With r2SCAN meta-GGA, we obtain for SrMgPt4 in F-43m, cubic a field gradient Vzz (Sr) of 0.00 ×10²¹ V/m² and a field gradient Vzz (Mg) of 0.00 ×10²¹ V/m².
Calculations on AgGaI3Br in P1, triclinic with r²SCAN+rVV10 yield a distance to the next valence band of 0.01 eV.
Calculations on FePdP6 in C2/m, monoclinic with r2SCAN meta-GGA yield a nearest neighbours (Fe–P) of 2.21 Å, a nearest neighbours (P–P) of 2.24 Å and a nearest neighbours (Pd–P) of 2.35 Å.
With r²SCAN+U+rVV10, we obtain for C12H24Ca2CoN6O24 in P-1, triclinic an elastic constant (C24) of -1.7 GPa, an elastic constant (C25) of -1.6 GPa, an elastic constant (C26) of -3.1 GPa, an elastic constant (C34) of -11.0 GPa, an elastic constant (C35) of -5.1 GPa and an elastic constant (C36) of 5.2 GPa.